When PtPdSi2(010) surface (space group Pmc21) (18.2 Å thick film) is calculated with vdW-DF-cx, the near-Fermi-level density of states (DOS, window half-width ≈ 0.2 eV) is 0.417 states/eV per atom.
We ran PBE on neutral V_Si in Li2CdSiGe2 (space group R3m) (calculated in a cell of 24 atoms) and found that its average nearest-neighbor outward relaxation at the defect site is -0.514 Å.
When Mn3Co (space group Pm-3m) is calculated with SCAN (remark: doubtful: it includes the strain energy of another functional's geometry), the mixing energy relative to Mn and Co in the Fm-3m structure is 56.96 meV atom⁻¹.
When the (10-10) surface of wurtzite AlN (space group P63mc) (8.1 Å film) is calculated with PBEsol, the ionization potential is 5.71 eV. When AlN (P63mc) is measured, the ionisation energy is 9.5 eV (air-exposed epitaxial film, unchanged after sputter and anneal, synchrotron ARUPS).